{"formula": "NaBaBi", "sg": "No. 189", "xc": "AMSET without the carriers' screening of phonons (r2SCAN's bands fitted to HSE06's, with spin-orbit coupling)", "share of polar phonons in the pure crystal's scattering of holes at 300 K [%]": 99, "ratio of the best axis's peak power factor with holes at 300 K by AMSET to the worst axis's at that doping": 3.8, "peak power factor with holes at 300 K by AMSET along the best axis [μW/(cm K²)]": 3.8, "conductivity with 10¹⁹ holes per cm³ at 300 K by AMSET [S/cm]": 70, "mobility with 10¹⁹ holes per cm³ at 300 K by AMSET [cm²/(V s)]": 44}
{"formula": "BeTe", "sg": "No. 186", "xc": "AMSET (r2SCAN's bands fitted to HSE06's, with spin-orbit coupling)", "share of polar phonons in the pure crystal's scattering of holes at 300 K [%]": 77, "ratio of the best axis's peak power factor with holes at 300 K by AMSET to the worst axis's at that doping": 1.1, "peak power factor with holes at 300 K by AMSET along the best axis [μW/(cm K²)]": 20.9, "conductivity with 10¹⁹ holes per cm³ at 300 K by AMSET [S/cm]": 205, "mobility with 10¹⁹ holes per cm³ at 300 K by AMSET [cm²/(V s)]": 128}
{"formula": "half-Heusler ZrPtSn", "case": "temperature: 300, bands: hse06, carriers: holes, doping: 19", "xc": "AMSET (r2SCAN's bands fitted to HSE06's, with spin-orbit coupling)", "share of polar phonons in the pure crystal's scattering of holes at 300 K [%]": 90, "rate at which polar phonons scatter holes in the pure crystal at 300 K [per ps]": 20.7, "conductivity with 10¹⁹ holes per cm³ at 300 K by AMSET [S/cm]": 158, "Seebeck coefficient with 10¹⁹ holes per cm³ at 300 K by AMSET [μV/K]": 356}